| Crystal | Symmetry | Case | Functional | Remark | Result | experimental value |
|---|---|---|---|---|---|---|
| B4 magnesia | - | - | PBE | - | density ρ 2.756 g cm⁻³; average nearest-neighbor distance ⟨d_NN⟩ 1.990 Å; unit-cell parameter a 3.312 Å; cell length c 5.113 Å; average distance d_avg from Mg to the 4 nearest atoms 1.994 Å | MgO (periclase, cubic, Fm-3m): density = 3.6 g/cm³ |
| tetragonal CoNiSi₄ | P4/nmm | superlattice with 2/2 periodicity | SevenNet-0 (machine-learned potential) | - | V/N 13.1 Å3/atom | - |
| orthorhombic ordered Zr₀.₅Ti₀.₅Ge | Pmn2₁ | - | PBE | - | formation energy from the elements -0.69 eV/atom | - |
| tetragonal PbSnSTe | P4/mmm | - | LDA | - | calculated band gap E_g 0.00 eV | - |
| Sb₂Se₂Te | - | nanosheet, bilayer, parallel stacking, Se over Te | PBE+D3(BJ) | - | calculated band gap E_g 0.43 eV | - |
| tetragonal Ba₂Cd₂BiAsF₂ | P4mm | superlattice with 1/1 periodicity | PBE | - | density ρ 6.606 g cm⁻³; average nearest-neighbor distance ⟨d_NN⟩ 2.787 Å; unit-cell parameter a 4.575 Å; cell length c 9.863 Å; average distance d_avg from Bi to the 4 nearest atoms 3.004 Å; average distance d_avg from As to the 4 nearest atoms 2.847 Å | - |
| trigonal ZnPbHg₂S₂Te₂ | P3m1 | superlattice with 3/3 periodicity | PBE+D3 | doubtful: it includes the strain energy of another functional's geometry | formation energy from the elements -0.30 eV/atom | - |
| BiSbTe₃ | - | nanosheet, bilayer, parallel stacking, Te over Te | PBE+D3(BJ) | doubtful | ionization potential (IP) 4.87 eV | - |
| trigonal CdMnO₂ | P3m1 | - | optB88-vdW | not the ground state | electronic DOS in a window of about ±0.4 eV centered on the Fermi energy 0.170 states/eV per atom; degree of spin polarisation around E_F 55.88 %; largest local spin magnetic moment μ_spin 4.365 μB | - |
| hexagonal ordered LaBr₁.₅Cl₁.₅ | P-6 | superlattice with 1/1 periodicity | LDA | doubtful | hole eff. mass (directional harmonic avg.) 1.020 m0 | - |
| hexagonal ordered Zr₀.₅Ti₀.₅ | P-6m2 | superlattice with 1/1 periodicity | PBE | - | electronic DOS in a window of about ±0.4 eV centered on the Fermi energy 1.276 states/eV per atom | - |
| Al2AsP | P-4m2 | 1 + 1 superlattice | PBE | - | density ρ 2.996 g cm⁻³; average nearest-neighbor distance ⟨d_NN⟩ 2.418 Å; unit-cell parameter a 3.972 Å; cell length c 5.616 Å; average distance d_avg from P to the 4 nearest atoms 2.403 Å; average distance d_avg from As to the 4 nearest atoms 2.462 Å | - |
| smithsonite (ZnCO3) | R-3c | - | SevenNet-l3i5+D3(BJ) (machine-learned potential) | - | formation energy from the elements -1.45 eV/atom | formation enthalpy = -812.78 kJ/mol (298.15 K) |
| monoclinic Co₂NiPdGeSi₃ | Pm | superlattice with 1/1 periodicity | LDA | - | V/N 12.3 Å3/atom | - |
| indium monoselenide | - | nanosheet, two stacked monolayers, same orientation, selenium over hollow sites | PBE+D3(BJ) | - | electron affinity (EA) 4.59 eV | - |
| orthorhombic PdPtGeSi | Pmn2₁ | superlattice with 2/2 periodicity | revPBE | doubtful: it includes the strain energy of another functional's geometry | formation energy from the elements -0.50 eV/atom | - |
| 2H-barium manganite | P6₃/mmc | - | PBE | not the ground state | net magnetic moment μ 0.60 μB per atom | - |
| monoclinic ZnCdHg₂S₄ | Pm | superlattice with 2/2 periodicity | PET-MAD-S 1.6 (machine-learned potential) | - | V/N 24.2 Å3/atom | - |
| trigonal LiScSeS | P3m1 | superlattice with 2/2 periodicity | PBE | doubtful: differences from other cells or methods may come from unequal k-meshes, smearings or other settings | average electron effective mass 1.07 m0 | - |
| orthorhombic Nb₂TiVSi₄ | Pmm2 | - | PBEsol | - | electronic DOS in a window of about ±0.4 eV centered on the Fermi energy 0.558 states/eV per atom | - |
| hexagonal MnFe₂Co | P-6m2 | - | RPBE | doubtful | electronic DOS in a window of about ±0.4 eV centered on the Fermi energy 1.318 states/eV per atom; degree of spin polarisation around E_F -12.89 %; largest local spin magnetic moment μ_spin 1.568 μB | - |
| monoclinic Pb₄S₂SeTe | Pm | - | r2SCAN | doubtful: it includes the strain energy of another functional's geometry | formation energy from the elements -0.58 eV/atom | - |
| BiSbSeTe₂ | - | nanosheet, 180°-twisted bilayer, Te-on-Se stacking | HSE06@PBE | - | calculated band gap E_g 0.67 eV | - |
| hexagonal BaAs₂ | P6/mmm | - | SCAN | - | electronic DOS in a window of about ±0.4 eV centered on the Fermi energy 0.428 states/eV per atom | - |
| monoclinic SnPtS₄ | C2/m | - | rev-vdW-DF2 | - | formation energy from the elements -0.51 eV/atom | - |
| tetragonal ordered Mg₂Si₀.₅Ge₀.₅ | P4/nmm | superlattice with 2/2 periodicity | r2SCAN | - | hole eff. mass (directional harmonic avg.) 0.231 m0 | - |
| MoSeTe | - | nanosheet, two stacked monolayers, same orientation, selenium over hollow sites | HSE06 | doubtful | electron affinity (EA) 3.32 eV | - |
| orthorhombic Ga₂NAs | Pmn2₁ | - | optB88-vdW | - | V/N 17.2 Å3/atom | - |
| ordered In₀.₅Ga₀.₅Se | - | nanosheet | PET-MAD-S 1.6+D3(BJ) (machine-learned potential) | - | formation energy from the elements -0.59 eV/atom | - |
| tetragonal CoIrAl₂ | P4/mmm | - | PBEsol | - | density ρ 10.16 g cm⁻³; average nearest-neighbor distance ⟨d_NN⟩ 2.530 Å; unit-cell parameter a 4.125 Å; cell length c 2.932 Å; average distance d_avg from Ir to the 8 nearest atoms 2.530 Å | - |
| hexagonal tin carbide | P6₃mc | - | PBE | - | V/N 16.4 Å3/atom | - |
| tetragonal TaWSi₂C₄ | I-4 | superlattice with 1/1 periodicity | PET-OMAD-S (machine-learned potential) | - | V/N 11.8 Å3/atom | - |